Relaxed structures from a DFT study of an N vacancy near the interface of Si3N4 on the polar faces of GaN

They can include metastable forms and reference structures, such as a clean host or a free molecule. Learned potentials proposed many of the starting structures, and made any amorphous part.

A periodic cell (Ga75H21N145Si50, net moment 1 μB), relaxed in HSE06:
291
Lattice="11.4786 0 0 -0.4415 11.4701 0 -0.2932 -0.2245 23.9293" pbc="T T T"
H 7.194 10.342 0.032
N 10.18 1.231 0.461
N 0.006 6.617 0.552
N 9.172 4.402 0.666
N 6.996 1.972 0.821
N 6.138 5.003 0.757
N 2.164 8.858 0.835
N 10.541 9.636 0.79
N 4.331 11.091 0.824
N 1.695 0.432 0.869
N 3.828 2.723 0.873
N 0.75 3.557 0.857
N 3.047 5.778 0.875
N 8.303 7.364 0.925
N 5.261 8.084 0.89
N 7.42 10.411 1.014
Ga 8.744 2.5 1.248
Ga 9.235 10.974 1.317
Ga 0.408 1.673 1.382
Ga 5.693 3.187 1.401
Ga 10.934 4.869 1.417
Ga 4.746 6.266 1.409
Ga 1.768 7.029 1.358
Ga 10.127 7.845 1.355
Ga 0.839 10.183 1.394
Ga 6.548 0.285 1.483
Ga 3.38 0.905 1.47
Ga 2.569 4.091 1.477
Ga 7.848 5.569 1.452
Ga 3.913 9.336 1.499
Ga 6.997 8.623 1.552
N 0.348 1.747 3.349
N 8.793 2.514 3.268
N 10.953 4.838 3.335
N 1.678 7.096 3.343
N 10.095 7.854 3.312
N 9.213 10.945 3.295
N 6.533 0.207 3.421
N 3.47 0.955 3.414
N 5.649 3.272 3.363
N 2.557 4.011 3.412
N 7.87 5.556 3.372
N 4.806 6.324 3.378
N 3.901 9.369 3.414
N 0.805 10.129 3.365
N 6.994 8.62 3.456
Ga 1.675 0.458 3.985
Ga 10.08 1.244 3.989
Ga 7.008 2.012 3.958
Ga 3.896 2.747 4.02
Ga 0.79 3.519 3.996
Ga 9.2 4.275 3.982
Ga 6.096 5.039 4.012
Ga 3.013 5.816 3.972
Ga -0.065 6.606 4.008
Ga 8.341 7.341 4.009
Ga 2.111 8.866 4.014
Ga 10.519 9.654 3.972
Ga 7.453 10.432 4.005
Ga 5.223 8.089 4.051
Ga 4.339 11.164 4.053
N 10.075 1.235 5.949
N 6.997 2.001 5.927
N 0.792 3.527 5.946
N 9.2 4.286 5.931
N 3.007 5.817 5.933
N 8.327 7.351 5.947
N 10.507 9.658 5.928
N 1.672 0.473 5.952
N 3.891 2.76 5.966
N 6.105 5.043 5.953
N -0.086 6.592 5.952
N 5.217 8.104 5.982
N 2.115 8.885 5.96
N 7.443 10.423 5.952
N 4.334 11.171 5.991
Ga 6.551 0.221 6.587
Ga 3.435 0.982 6.597
Ga 0.359 1.75 6.607
Ga 8.75 2.505 6.584
Ga 5.661 3.255 6.583
Ga 2.562 4.035 6.585
Ga 10.962 4.801 6.587
Ga 7.871 5.564 6.56
Ga 4.769 6.306 6.581
Ga 1.693 7.092 6.573
Ga 10.083 7.887 6.588
Ga 6.995 8.635 6.564
Ga 3.883 9.383 6.589
Ga 0.789 10.165 6.596
Ga 9.199 10.926 6.605
N 6.538 0.21 8.546
N 3.433 0.99 8.544
N 8.743 2.512 8.536
N 5.653 3.247 8.533
N 2.558 4.032 8.541
N 10.969 4.808 8.538
N 7.863 5.578 8.498
N 4.767 6.292 8.524
N 1.687 7.095 8.511
N 10.078 7.916 8.534
N 6.987 8.642 8.505
N 3.88 9.375 8.525
N 0.358 1.76 8.572
N 0.784 10.169 8.558
N 9.187 10.931 8.563
Ga 9.187 4.312 9.13
Ga 6.111 5.026 9.141
Ga -0.087 6.62 9.123
Ga 8.31 7.367 9.124
Ga 5.224 8.088 9.093
Ga 4.305 11.169 9.141
Ga 1.684 0.478 9.219
Ga 10.069 1.245 9.194
Ga 6.981 1.991 9.179
Ga 3.879 2.768 9.201
Ga 0.817 3.538 9.232
Ga 2.989 5.813 9.175
Ga 2.108 8.875 9.153
Ga 7.421 10.409 9.186
Ga 10.512 9.69 9.252
N -0.112 6.663 11.043
N 8.306 7.386 11.044
N 5.231 8.045 11.016
N 10.048 1.259 11.141
N 6.984 1.972 11.147
N 9.18 4.347 11.056
N 6.12 4.988 11.09
N 2.969 5.825 11.121
N 2.111 8.861 11.094
N 4.267 11.128 11.074
N 1.686 0.487 11.167
N 3.879 2.779 11.156
N 0.817 3.567 11.229
N 7.398 10.4 11.163
N 10.503 9.751 11.271
Ga 10.941 4.892 11.648
Ga 3.912 9.306 11.604
Ga 6.453 0.176 11.716
Ga 8.759 2.575 11.713
Ga 5.651 3.218 11.745
Ga 7.846 5.623 11.714
Ga 4.769 6.26 11.66
Ga 1.631 7.087 11.744
Ga 10.041 7.92 11.748
Ga 6.953 8.588 11.711
Ga 3.449 0.978 11.835
Ga 0.346 1.749 11.832
Ga 0.873 10.175 11.847
Ga 2.6 4.077 11.93
Ga 9.1 11.012 11.855
H 3.636 1.11 13.405
H 0.274 1.587 13.387
N 4.985 6.09 13.546
N 6.117 0.055 13.559
N 8.939 2.944 13.573
N 10.785 5.242 13.577
N 8.046 5.742 13.63
N 6.891 8.26 13.611
N 4.037 8.745 13.552
N 1.337 7.271 13.672
N 9.899 7.838 13.658
N 1.491 10.022 13.7
N 3.014 4.276 13.804
N 5.622 3.112 13.883
H 4.31 9.663 13.939
N 9.024 -0.025 13.959
H -0.005 4.603 14.008
H 6.601 3.366 14.061
Si 9.154 4.575 14.089
Si 8.3 7.387 14.172
Si 5.373 7.606 14.166
Si 2.33 8.581 14.177
Si 4.627 4.62 14.33
Si -0.265 6.898 14.259
H 0.662 2.797 14.517
H 9.337 10.952 14.492
Si 5.682 1.359 14.629
Si 6.95 11.137 14.641
Si 8.889 1.7 14.742
Si 0.875 10.668 15.105
N 0.663 3.567 15.187
N 7.314 1.331 15.344
Si 2.275 4.135 15.334
N 1.584 0.829 15.554
N 10.685 10.713 15.614
N 9.258 4.346 15.756
N 4.656 0.528 15.904
N 10.208 1.896 15.888
N 5.296 7.543 15.894
N 8.272 7.755 15.892
N 6.419 10.071 15.868
N 3.342 2.897 15.978
N -0.4 6.829 16.01
N 4.836 4.916 16.07
Si 10.71 3.534 16.16
Si -0.038 0.82 16.302
Si 3.061 1.286 16.311
N 2.22 5.618 16.329
H 9.086 5.132 16.366
Si 6.744 8.452 16.446
Si 2.759 8.941 16.462
Si 4.002 6.365 16.607
N 1.291 9.761 16.589
Si 9.708 7.555 16.871
Si 5.198 10.844 16.899
H 6.328 2.193 17.07
Si 4.453 3.556 17.095
Si 0.659 5.896 17.136
Si -0.284 10.113 17.177
N 4.041 9.595 17.495
N -0.291 4.291 17.591
N 5.624 2.467 17.758
H 6.765 6.055 17.86
N 10.287 8.898 17.851
N -0.01 0.239 17.972
N 2.671 1.34 17.971
N 6.801 0.109 18.117
N 9.352 6.415 18.088
N 7.023 8.807 18.126
N 4.06 6.711 18.306
H 2.179 0.549 18.358
N 3.422 4.039 18.375
H 8.814 2.101 18.631
N 0.601 6.799 18.629
Si 7.88 5.991 18.818
Si 3.819 8.384 18.799
Si 7.416 10.405 18.817
N 9.747 2.202 19.018
Si 2.66 2.669 19.032
Si 10.085 3.904 18.975
Si 5.918 1.301 19.104
N 8.325 4.402 19.306
Si 10.551 6.502 19.342
Si 10.463 0.671 19.369
Si 3.9 5.332 19.391
N 9.048 10.692 19.396
N 2.296 8.639 19.616
Si 10.146 9.278 19.557
Si 6.536 8.246 19.705
N 5.011 0.017 19.956
N 1.216 2.922 19.979
N 5.386 4.696 20.145
N 10.873 4.963 20.066
Si 1.584 7.121 20.065
N 4.892 8.43 20.085
N 3.74 2.265 20.276
N 2.406 5.61 20.294
N 7.421 6.904 20.259
N 9.872 7.771 20.279
N 6.811 9.873 20.336
N 6.456 2.36 20.399
Si 7.09 3.973 20.396
N 0.042 9.815 20.511
N 2.152 0.248 20.55
Si 1.005 4.535 20.628
Si 1.797 9.986 20.645
Si 4.96 10.002 20.837
Si 3.767 0.67 20.89
Si 4.955 3.186 20.878
H -0.321 10.635 21.015
N 11.009 0.876 21.142
Si 1.14 1.532 21.091
Si 8.686 7.381 21.457
H 0.152 8.175 21.518
N 0.662 7.296 21.61
N 3.254 10.014 21.72
Si 7.384 10.135 21.942
N 7.347 4.277 22.137
N 8.435 0.303 22.172
N 0.696 4.779 22.336
N 8.252 8.746 22.347
N 9.507 6.013 22.352
N 5.65 10.268 22.439
H 7.618 0.832 22.489
N 4.115 0.964 22.544
Si 9.848 1.245 22.511
N 10.113 3.002 22.525
N 4.56 3.598 22.487
H 5.486 6.109 22.513
N 1.67 2.276 22.567
Si -0.218 6.191 22.671
Si 8.95 4.373 22.815
Si 5.796 4.728 22.936
Si 4.129 10.871 23.021
Si 3.418 2.409 23.085
Si 0.359 3.313 23.071
H 1.928 8.637 23.746
H 10.169 9.389 23.701
H 7.972 7.297 23.845
H 4.998 7.903 23.802

A periodic cell (Ga75H21N145Si50, charge -1), relaxed in HSE06:
291
Lattice="11.4786 0 0 -0.4415 11.4701 0 -0.2932 -0.2245 23.9293" pbc="T T T"
H 7.195 10.343 0.029
N 10.177 1.228 0.464
N -0.001 6.615 0.553
N 9.168 4.399 0.667
N 6.993 1.972 0.824
N 6.135 5.003 0.758
N 2.162 8.855 0.831
N 10.538 9.634 0.786
N 4.329 11.086 0.823
N 1.692 0.429 0.874
N 3.82 2.719 0.876
N 0.744 3.555 0.861
N 3.044 5.776 0.876
N 8.299 7.363 0.924
N 5.258 8.082 0.886
N 7.417 10.411 1.012
Ga 8.743 2.499 1.244
Ga 9.232 10.974 1.313
Ga 0.404 1.671 1.381
Ga 5.687 3.187 1.394
Ga 10.929 4.869 1.415
Ga 7.845 5.568 1.449
Ga 4.744 6.264 1.405
Ga 1.763 7.027 1.351
Ga 10.123 7.843 1.351
Ga 0.836 10.18 1.39
Ga 6.543 0.284 1.477
Ga 3.379 0.901 1.467
Ga 2.563 4.087 1.473
Ga 6.995 8.623 1.546
Ga 3.911 9.334 1.495
N 0.349 1.747 3.349
N 8.793 2.515 3.266
N 10.953 4.838 3.334
N 1.678 7.096 3.338
N 10.096 7.855 3.308
N 9.214 10.946 3.292
N 6.533 0.208 3.416
N 3.471 0.955 3.412
N 5.649 3.273 3.36
N 2.557 4.012 3.41
N 7.87 5.557 3.369
N 4.807 6.325 3.374
N 3.902 9.369 3.41
N 0.806 10.128 3.361
N 6.995 8.621 3.451
Ga 1.676 0.458 3.982
Ga 10.081 1.245 3.988
Ga 7.008 2.014 3.954
Ga 3.896 2.748 4.017
Ga 0.79 3.52 3.994
Ga 9.201 4.276 3.98
Ga 6.097 5.039 4.009
Ga 3.014 5.816 3.967
Ga -0.064 6.607 4.005
Ga 8.341 7.341 4.005
Ga 5.224 8.089 4.047
Ga 2.112 8.866 4.011
Ga 10.519 9.655 3.968
Ga 7.453 10.434 4.001
Ga 4.341 11.165 4.05
N 1.677 0.476 5.948
N 10.077 1.239 5.946
N 7 2.006 5.923
N 0.797 3.53 5.943
N 9.204 4.288 5.928
N 6.109 5.045 5.947
N 3.011 5.818 5.927
N -0.081 6.595 5.946
N 8.332 7.354 5.941
N 10.511 9.661 5.922
N 7.447 10.428 5.946
N 3.896 2.764 5.962
N 5.221 8.106 5.977
N 2.119 8.887 5.953
N 4.339 11.176 5.986
Ga 6.556 0.226 6.586
Ga 3.441 0.987 6.597
Ga 0.363 1.753 6.605
Ga 8.753 2.509 6.585
Ga 5.665 3.259 6.585
Ga 2.566 4.038 6.586
Ga 10.967 4.804 6.586
Ga 7.874 5.567 6.559
Ga 4.773 6.307 6.578
Ga 1.698 7.094 6.571
Ga 10.089 7.89 6.585
Ga 7.001 8.64 6.56
Ga 3.888 9.387 6.585
Ga 0.793 10.167 6.593
Ga 9.203 10.929 6.602
N 6.547 0.22 8.541
N 3.442 0.999 8.539
N 8.748 2.518 8.534
N 5.659 3.254 8.531
N 2.565 4.037 8.539
N 10.977 4.812 8.532
N 7.87 5.582 8.493
N 4.775 6.295 8.516
N 1.697 7.098 8.503
N 10.089 7.921 8.526
N 6.999 8.649 8.495
N 3.889 9.383 8.515
N 0.792 10.173 8.549
N 0.364 1.765 8.565
N 9.195 10.935 8.556
Ga 9.195 4.319 9.133
Ga 6.118 5.033 9.149
Ga -0.076 6.623 9.123
Ga 8.322 7.371 9.119
Ga 5.234 8.092 9.083
Ga 4.314 11.177 9.141
Ga 1.692 0.482 9.214
Ga 10.076 1.249 9.192
Ga 6.985 2.002 9.188
Ga 3.888 2.776 9.212
Ga 0.824 3.542 9.235
Ga 2.998 5.818 9.179
Ga 2.118 8.88 9.152
Ga 7.428 10.417 9.187
Ga 10.521 9.696 9.253
N -0.097 6.665 11.036
N 8.326 7.391 11.03
N 5.25 8.052 10.993
N 10.057 1.262 11.133
N 9.193 4.356 11.054
N 6.132 4.999 11.093
N 2.98 5.831 11.119
N 2.126 8.867 11.081
N 4.279 11.142 11.067
N 1.696 0.493 11.15
N 6.99 1.992 11.154
N 3.889 2.792 11.163
N 0.824 3.568 11.226
N 7.406 10.415 11.156
N 10.514 9.758 11.263
Ga 3.934 9.314 11.597
Ga 6.461 0.192 11.723
Ga 8.773 2.582 11.712
Ga 10.954 4.898 11.657
Ga 7.859 5.634 11.721
Ga 4.781 6.279 11.665
Ga 1.644 7.096 11.749
Ga 10.06 7.923 11.746
Ga 6.97 8.594 11.699
Ga 3.454 0.984 11.837
Ga 0.356 1.747 11.828
Ga 5.656 3.239 11.778
Ga 0.888 10.183 11.847
Ga 2.603 4.088 11.945
Ga 9.109 11.017 11.861
H 3.613 1.116 13.401
H 0.294 1.554 13.378
N 4.988 6.123 13.54
N 4.084 8.77 13.508
N 6.131 0.1 13.563
N 8.992 2.943 13.563
N 10.816 5.242 13.586
N 8.078 5.748 13.631
N 9.931 7.837 13.646
N 6.935 8.269 13.578
N 1.358 7.29 13.664
N 1.517 10.041 13.672
N 2.975 4.308 13.817
N 5.603 3.16 13.913
H 4.339 9.682 13.917
N 9.04 -0.019 13.955
H 0.015 4.592 14.018
H 6.573 3.437 14.104
Si 9.182 4.575 14.087
Si 8.33 7.403 14.169
Si 5.42 7.63 14.184
Si 2.377 8.61 14.155
Si -0.236 6.904 14.267
Si 4.575 4.691 14.358
H 0.636 2.733 14.526
H 9.345 10.948 14.49
Si 6.962 11.169 14.645
Si 5.701 1.397 14.651
Si 8.913 1.706 14.741
Si 0.922 10.618 15.12
N 0.642 3.507 15.19
N 7.337 1.369 15.34
Si 2.241 4.106 15.357
N 1.613 0.784 15.585
N 10.723 10.668 15.625
N 9.252 4.309 15.749
N 4.681 0.547 15.912
N 10.214 1.845 15.909
N 5.4 7.589 15.877
N 8.309 7.791 15.88
N 6.464 10.117 15.877
N 3.34 2.888 15.981
N -0.426 6.807 16.013
N 4.684 5.019 16.08
Si 10.697 3.487 16.169
Si -0.017 0.77 16.312
Si 3.085 1.277 16.327
H 9.081 5.088 16.371
N 2.094 5.526 16.379
Si 6.774 8.478 16.426
Si 2.83 8.768 16.401
Si 3.742 6.484 16.648
N 1.329 9.643 16.552
Si 9.708 7.555 16.874
Si 5.194 10.83 16.894
H 6.312 2.241 17.069
Si 4.419 3.616 17.089
Si 0.585 5.843 17.153
Si -0.22 10.05 17.178
N 4.056 9.575 17.471
N -0.347 4.26 17.605
N 5.611 2.52 17.757
H 6.738 6.053 17.856
N 10.304 8.879 17.867
N 0.023 0.199 17.985
N 2.689 1.331 17.99
N 6.798 0.125 18.12
N 9.333 6.41 18.091
N 7.047 8.823 18.121
H 2.161 0.55 18.351
N 3.406 4.033 18.401
N 4.029 6.691 18.363
H 8.82 2.051 18.597
N 0.573 6.764 18.643
Si 7.856 5.987 18.81
Si 3.804 8.379 18.78
Si 7.416 10.416 18.812
N 9.734 2.172 19.025
Si 2.653 2.663 19.044
Si 10.049 3.881 18.985
Si 5.909 1.316 19.088
N 8.299 4.394 19.305
Si 10.475 0.649 19.362
Si 3.885 5.327 19.414
Si 10.524 6.488 19.354
N 9.049 10.685 19.4
N 2.278 8.632 19.618
Si 10.141 9.27 19.558
Si 6.527 8.257 19.684
N 5 0.031 19.951
N 1.196 2.909 19.982
N 10.838 4.942 20.078
Si 1.573 7.107 20.056
N 4.885 8.452 20.068
N 5.372 4.689 20.179
N 3.706 2.27 20.316
N 2.384 5.593 20.319
N 7.4 6.906 20.253
N 9.856 7.765 20.288
N 6.807 9.883 20.332
N 6.439 2.354 20.405
Si 7.065 3.971 20.397
N 0.029 9.803 20.53
N 2.139 0.239 20.559
Si 0.982 4.525 20.628
Si 1.785 9.975 20.644
Si 4.958 10.013 20.82
Si 3.753 0.664 20.894
Si 4.942 3.175 20.894
H -0.334 10.621 21.035
Si 1.132 1.525 21.094
N 11.003 0.868 21.151
Si 8.662 7.379 21.453
H 0.14 8.169 21.517
N 0.648 7.29 21.612
N 3.248 10.014 21.716
Si 7.374 10.132 21.937
N 7.339 4.27 22.141
N 8.428 0.297 22.179
N 0.674 4.773 22.341
N 9.489 6.013 22.36
N 8.234 8.74 22.355
N 5.643 10.269 22.435
H 7.61 0.83 22.483
Si 9.843 1.24 22.503
N 10.1 2.995 22.531
N 4.557 3.588 22.507
H 5.477 6.11 22.522
N 4.103 0.956 22.552
N 1.658 2.271 22.575
Si -0.233 6.189 22.666
Si 8.94 4.37 22.813
Si 5.789 4.726 22.933
Si 4.123 10.863 23.015
Si 3.407 2.403 23.085
Si 0.347 3.307 23.073
H 1.925 8.636 23.742
H 10.166 9.387 23.698
H 7.97 7.299 23.844
H 4.997 7.903 23.798
